Simulation summary

Crystal & Space group & Theory & Remark & Formation energy [eV per atom] & observed \\
\hline
Sc$_4$CoPd$_2$Zn & R$\bar{3}$m & PBEsol & - & -0.6 & - \\
Hf$_2$TaSe$_6$ & C2/m & rev-vdW-DF2 & - & -1.2 & - \\
VW$_8$ & I4/mmm & MACE-MPA-0 (machine-learned potential) & - & 0.0 & - \\
BaSr$_3$Rh$_4$Co$_4$Sn$_8$ & I4mm & HSE06 & - & -0.3 & - \\
KHfCl$_3$ & P6$_3$/mmc & MACE-MPA-0 (machine-learned potential) & - & -1.6 & - \\
Rh$_5$Zn$_4$Si & P4/mmm & r2SCAN+D3(BJ) & - & -0.6 & - \\
Co$_3$Rh$_5$Zn$_4$B$_4$ & P1 & HSE06 & doubtful: it includes the strain energy of another functional's geometry & -0.3 & - \\
Nb$_2$RhCo$_2$ & P4/mbm & BEEF-vdW & doubtful: it includes the strain energy of another functional's geometry & -0.2 & - \\
CaY2Cu6 & P6/mmm & PET-MAD-S 1.6 (machine-learned potential) & - & -0.2 & - \\
Zr$_2$TiPd$_5$ & I4/mmm & PBEsol & - & -0.7 & - \\
ordered AlP$_{0.5}$As$_{0.5}$ & R$\bar{3}$m & r2SCAN & - & -0.3 & - \\
P$_2$WO$_8$ & P$\bar{3}$m1 & HSE06 & doubtful: it includes the strain energy of another functional's geometry & -2.1 & - \\
InP & P42/mnm & PBEsol & - & -0.1 & InP (F-43m): formation enthalpy = -88.7 kJ/mol, or -0.46 eV/atom (298 K) \\
MnBeTe$_2$ & Cm & revTPSS & not the ground state; doubtful: it includes the strain energy of another functional's geometry & -0.2 & - \\
MgAg$_2$SiS$_4$ & I$\bar{4}$2m & HSE06 & doubtful: it includes the strain energy of another functional's geometry & -0.7 & - \\
Th2Al2C3 & Pnnm & PBEsol & - & -0.4 & - \\
Mg2La4IrRh5Ga8 & Fmm2 & PET-OMAD-S (machine-learned potential) & doubtful: it relaxed to a cell whose proportions differ from the given one's by over 8% & -0.7 & - \\
ZrW$_2$ & P6$_3$/mmc & PET-OMat-S (machine-learned potential) & - & -0.1 & - \\
BaAuSn & P$\bar{6}$m2 & PBEsol & - & -0.7 & - \\
KAu$_3$Sn$_3$ & Pmmn & r2SCAN & - & -0.3 & - \\
Na$_3$Tl$_2$Br$_5$ & C2/m & PBEsol & - & -1.3 & - \\
PtSeTe & P2$_1$/m & PBEsol & - & -0.4 & - \\
Y$_5$TaNbO$_{12}$ & C2 & PBEsol & - & -3.4 & - \\
Hf$_3$Zr$_6$Ti$_3$Fe$_2$Se$_4$ & P31m & r2SCAN+rVV10 & - & -0.6 & - \\
Hf$_5$ZrN$_4$O$_6$ & Cm & r2SCAN & - & -3.0 & - \\
Ta2NbWC2 & P3m1 & PET-OMat-S (machine-learned potential) & - & -0.5 & - \\
AuCu$_2$Sn$_3$ & R$\bar{3}$ & r2SCAN & - & 0.0 & - \\
LaHS$_2$ & P2$_1$/m & HSE06 & doubtful: it includes the strain energy of another functional's geometry & -1.6 & - \\
ZrTiV$_2$N$_4$ & R$\bar{3}$m & LDA & doubtful: it includes the strain energy of another functional's geometry & -1.7 & - \\
NaCd$_4$P$_3$ & R$\bar{3}$m & PBEsol & - & -0.2 & - \\
Sc$_4$CSe$_3$ & I4/mmm & r2SCAN+rVV10 & - & -1.6 & - \\
Ti$_8$Ta & I4/mmm & PET-OMat-S (machine-learned potential) & - & 0.1 & - \\